Compound; Symmetry; Functional; Remark; Highest zone-center phonon [cm-1]
ordered Cd0.5Zn0.5Se; #156; PBEsol+D3; without LO-TO splitting; 232